Computed values

amorphous ternary oxide containing gallium and zinc in a mole ratio of 2 to 1, Zn atom (bonded to 3 O; 3.89 Å from the defect) at an O vacancy holding two H (charge +2; as one H on metal and a hydroxyl; the missing O was bonded to 2 Ga and 1 Zn; nearest metals Ga at 1.8 Å, Ga at 1.9 Å, Zn at 3.2 Å, Ga at 3.4 Å and Ga at 3.5 Å); LAK on r2SCAN geometries (remark: such values missed their lab check; a learned potential made the glass); QCC C_Q for Zn-67: 44.9 MHz
amorphous In-Ga-Zn-O (In:Ga:Zn = 2:3:1), Zn atom (bonded to 4 O; 3.23 Å from the defect) at interstitial H (charge -1; as a hydroxyl; nearest metals Ga at 2.5 Å, In at 2.7 Å, Ga at 2.9 Å, In at 2.9 Å and Ga at 3.1 Å); LAK on r2SCAN geometries (remark: such values missed their lab check; a learned potential made the glass; metals trap two of the electrons, and in HSE06 such forms are almost never as stable as charge +1); QCC C_Q for Zn-67: 19.4 MHz
amorphous ternary oxide containing gallium and zinc in a mole ratio of 1 to 2, Zn atom (bonded to 4 O; 2.72 Å from the defect) at interstitial H (charge -1; as a hydroxyl; nearest metals Zn at 2.5 Å, Ga at 2.5 Å, Zn at 2.6 Å, Zn at 2.7 Å and Zn at 3.0 Å); r2SCAN (remark: such values missed their lab check; a learned potential made the glass; metals trap two of the electrons, and in HSE06 such forms are almost never as stable as charge +1; includes a lasting rearrangement of the glass); QCC C_Q for Zn-67: 30.4 MHz; η (EFG): 0.59
amorphous In-Ga-Zn-O (In:Ga:Zn = 1:1:2), Zn atom (bonded to 5 O; 3.00 Å from the defect) at interstitial H (charge -1; as H on metal; nearest metals Zn at 1.7 Å, Zn at 1.8 Å, Zn at 2.8 Å, Zn at 3.0 Å and In at 3.0 Å); HSE06 on r2SCAN geometries (remark: such values missed their lab check; a learned potential made the glass; usually not the lowest form at this charge); QCC C_Q for Zn-67: 15.4 MHz
amorphous In-Zn oxide (In:Zn = 1:3), Zn atom (bonded to 5 O; 3.51 Å from the defect) at interstitial H (charge +1; as a hydroxyl; nearest metals Zn at 2.3 Å, Zn at 2.5 Å, In at 2.8 Å, In at 2.8 Å and In at 3.0 Å); r2SCAN (remark: such values missed their lab check; a learned potential made the glass; includes a lasting rearrangement of the glass); QCC C_Q for Zn-67: 7.4 MHz; η (EFG): 0.84
amorphous In-Ga-Zn-O (In:Ga:Zn = 1:3:2), Zn atom (bonded to 6 O; to 5 O without the defect; 3.84 Å from the defect) at an O vacancy (charge +2; the missing O was bonded to 2 Ga and 1 Zn; nearest metals Ga at 1.9 Å, Zn at 2.1 Å, Ga at 2.6 Å, Ga at 3.2 Å and Zn at 3.3 Å); r2SCAN (remark: such values missed their lab check; a learned potential made the glass); QCC C_Q for Zn-67: 22.8 MHz; η (EFG): 0.29
amorphous ternary oxide containing gallium and zinc in a mole ratio of 5 to 1, Zn atom (bonded to 5 O; to 4 O without the defect; 3.09 Å from the defect) at an O vacancy with one H 2.8 Å away (charge -1; as H on metal; the missing O was bonded to 3 Ga; the metals nearest to the vacant site are Ga at 1.5 Å, Ga at 1.6 Å, Ga at 2.3 Å, Ga at 2.9 Å and Ga at 3.1 Å); HSE06 on r2SCAN geometries (remark: such values missed their lab check; a learned potential made the glass; metals trap two of the electrons); QCC C_Q for Zn-67: 12.8 MHz
amorphous In-Zn oxide (In:Zn = 1:5), Zn atom (bonded to 4 O; to 5 O without the defect; 3.57 Å from the defect) at interstitial H (charge -1; as H on metal; nearest metals Zn at 1.7 Å, Zn at 1.7 Å, Zn at 1.9 Å, Zn at 3.1 Å and Zn at 3.2 Å); HSE06 on r2SCAN geometries (remark: such values missed their lab check; a learned potential made the glass; usually not the lowest form at this charge); QCC C_Q for Zn-67: -22.7 MHz
amorphous Ga-Zn oxide (Ga:Zn = 1:5), Zn atom (with a share of the trapped electrons; neighbours O at 2.05, 2.08, 2.18 and 2.42 Å; nearest metal Zn at 2.65 Å; 1.62 Å from the defect) at an O vacancy with one H 2.4 Å away (charge -1; as H on metal; the missing O was bonded to 4 Zn; the metals nearest to the vacant site are Zn at 1.6 Å, Zn at 1.6 Å, Zn at 1.8 Å, Zn at 2.3 Å and Zn at 3.2 Å); r2SCAN (remark: such values missed their lab check; a learned potential made the glass; the structure isn't a minimum in HSE06; it may ionize in a larger cell; metals trap two of the electrons, and in HSE06 such forms are almost never as stable as charge +1); QCC C_Q for Zn-67: 19.1 MHz; η (EFG): 0.03
amorphous In-Ga-Zn-O (In:Ga:Zn = 1:2:1), Zn atom (bonded to 5 O at 1.93 to 2.30 Å), defect-free quenched configuration #7; r2SCAN (remark: such values missed their lab check; a learned potential made the glass); QCC C_Q for Zn-67: 20.9 MHz; η (EFG): 0.53
amorphous ternary oxide containing indium and zinc in a mole ratio of 1 to 1, Zn atom (bonded to 4 O; 3.94 Å from the defect) at an O vacancy holding two H (charge +2; as one H on metal and a hydroxyl; the missing O was bonded to 3 In; nearest metals In at 1.9 Å, In at 2.3 Å, In at 2.7 Å, Zn at 3.3 Å and Zn at 3.4 Å); HSE06 on r2SCAN geometries (remark: such values missed their lab check; a learned potential made the glass; includes a lasting rearrangement of the glass); QCC C_Q for Zn-67: 35.3 MHz
amorphous ternary oxide containing indium and zinc in a mole ratio of 1 to 2, Zn atom (bonded to 4 O; 2.36 Å from the defect) at two interstitial H from a split H2 (charge 0; as one H on metal and a hydroxyl; the metals nearest to either H are Zn at 1.6 Å, Zn at 2.4 Å, Zn at 2.4 Å, Zn at 2.5 Å and In at 2.6 Å); r2SCAN (remark: such values missed their lab check; a learned potential made the glass); QCC C_Q for Zn-67: 17.9 MHz; η (EFG): 0.44
amorphous ternary oxide containing gallium and zinc in a mole ratio of 1 to 1, Zn atom (bonded to 4 O; 3.40 Å from the defect) at an O vacancy (charge +2; the missing O was bonded to 1 Ga and 2 Zn; nearest metals Zn at 1.9 Å, Ga at 2.4 Å, Zn at 2.4 Å, Ga at 2.7 Å and Zn at 2.8 Å); r2SCAN (remark: such values missed their lab check; a learned potential made the glass); QCC C_Q for Zn-67: -18.7 MHz; η (EFG): 0.13
amorphous ternary oxide containing indium and zinc in a mole ratio of 5 to 1, Zn atom (bonded to 5 O; to 4 O without the defect; 3.35 Å from the defect) at an O vacancy holding two H (charge 0; as two H on metals; the missing O was bonded to 3 In; nearest metals In at 1.8 Å, In at 2.2 Å, In at 2.3 Å, In at 3.1 Å and In at 3.3 Å); HSE06 on r2SCAN geometries (remark: such values missed their lab check; a learned potential made the glass; includes a lasting rearrangement of the glass); QCC C_Q for Zn-67: 18.7 MHz
amorphous In-Ga-Zn-O (In:Ga:Zn = 2:1:2), Zn atom (bonded to 4 O; 3.58 Å from the defect) at an O vacancy (charge 0; the missing O was bonded to 2 In and 1 Ga; nearest metals In at 1.5 Å, In at 2.0 Å, Ga at 2.1 Å, Ga at 3.2 Å and Zn at 3.4 Å); LAK on r2SCAN geometries (remark: such values missed their lab check; a learned potential made the glass); QCC C_Q for Zn-67: -21.8 MHz
amorphous In-Ga-Zn oxide (In:Ga:Zn = 1:3:6), Zn atom (bonded to 4 O; 1.91 Å from the defect) at an O vacancy (charge +2; the missing O was bonded to 2 Ga and 1 Zn; nearest metals Ga at 1.8 Å, Zn at 1.9 Å, Ga at 2.7 Å, In at 3.1 Å and Zn at 3.1 Å); HSE06 on r2SCAN geometries (remark: such values missed their lab check; a learned potential made the glass); QCC C_Q for Zn-67: 40.4 MHz
InGaZnO4 (amorphous, low density, 5.24 g/cm³), Zn atom (neighbours O at 1.90, 1.97 and 1.98 Å; H at 1.72 Å; nearest metal Ga at 3.01 Å; 1.72 Å from the defect) at an O vacancy holding two H (charge 0; as two H on metals; the missing O was bonded to 1 In, 1 Ga and 1 Zn; nearest metals Ga at 1.7 Å, Zn at 2.0 Å, In at 2.6 Å, Zn at 3.0 Å and In at 3.6 Å); LAK on r2SCAN geometries (remark: such values missed their lab check; a learned potential made the glass; includes a lasting rearrangement of the glass); QCC C_Q for Zn-67: -15.4 MHz; η (EFG): 0.42
amorphous ternary oxide containing indium and zinc in a mole ratio of 2 to 1, Zn atom (bonded to 4 O; 3.49 Å from the defect) at interstitial H (charge -1; as a hydroxyl; nearest metals In at 2.6 Å, In at 2.8 Å, In at 2.8 Å, In at 2.8 Å and In at 3.2 Å); HSE06 on r2SCAN geometries (remark: such values missed their lab check; a learned potential made the glass; it may ionize in a larger cell; metals trap two of the electrons, and in HSE06 such forms are almost never as stable as charge +1; includes a lasting rearrangement of the glass); QCC C_Q for Zn-67: 27.7 MHz
amorphous In-Ga-Zn-O (In:Ga:Zn = 2:1:3), Zn atom (bonded to 4 O at 1.92 to 2.10 Å), defect-free quenched configuration #7; HSE06 on r2SCAN geometries (remark: such values missed their lab check; a learned potential made the glass); QCC C_Q for Zn-67: 29.4 MHz
amorphous In-Ga-Zn-O (In:Ga:Zn = 5:1:3), Zn atom (bonded to 5 O; 3.76 Å from the defect) at an O vacancy with one H 3.0 Å away (charge -1; as H on metal; the missing O was bonded to 1 Ga and 2 Zn; the metals nearest to the vacant site are Ga at 1.6 Å, Zn at 1.7 Å, Zn at 2.0 Å, Zn at 3.0 Å and Zn at 3.2 Å); LAK on r2SCAN geometries (remark: such values missed their lab check; a learned potential made the glass; it may ionize in a larger cell; metals trap two of the electrons, and in HSE06 such forms are almost never as stable as charge +1); QCC C_Q for Zn-67: 19.7 MHz
amorphous In-Ga-Zn-O (In:Ga:Zn = 3:1:1), Zn atom (bonded to 4 O; 2.54 Å from the defect) at interstitial H (charge -1; as a hydroxyl; nearest metals Zn at 2.5 Å, Ga at 2.7 Å, In at 2.7 Å, Zn at 2.7 Å and In at 2.9 Å); HSE06 on r2SCAN geometries (remark: such values missed their lab check; a learned potential made the glass; it may ionize in a larger cell; metals trap two of the electrons, and in HSE06 such forms are almost never as stable as charge +1); QCC C_Q for Zn-67: -9.5 MHz
amorphous In-Ga-Zn-O (In:Ga:Zn = 5:1:6), Zn atom (bonded to 5 O; 3.57 Å from the defect) at an O vacancy holding one H (charge +1; as H on metal; the missing O was bonded to 3 In and 1 Zn; nearest metals Zn at 2.0 Å, In at 2.3 Å, In at 2.4 Å, In at 2.8 Å and In at 2.8 Å); r2SCAN (remark: such values missed their lab check; a learned potential made the glass; the sign means little, as η is near 1); QCC C_Q for Zn-67: -17.9 MHz; η (EFG): 1